DFT results

formula; space group; theory; worst-axis ρ0λ [×10⁻¹⁶ Ω m²]
SrPd2Al2; P4/nmm; r2SCAN meta-GGA; 29.3